DFT results

Crystal  Symmetry  Method  Computed energy band gap [eV]
monoclinic MgCdPb₄S₂Se₄  #8  DD-r2SCANH  1.92